## aqueous [Mg(C3H2O4)(H2O)4], octahedral, singlet, ligand bound by 2 carboxyl O; ligand, in any protonation state: malonate
ωB97M-V/SMD//B3LYP-D4 with no outer waters results
HOMO energy: -9.676 eV
LUMO energy (may be a diffuse state): 0.499 eV
continuum solvation energy: -322.6 kJ/mol
dipole moment: 24.64 D

## A15 Mo3Si in Pm-3n
rev-vdW-DF2 results
harmonic enthalpy of formation at 298 K: -0.301 eV/atom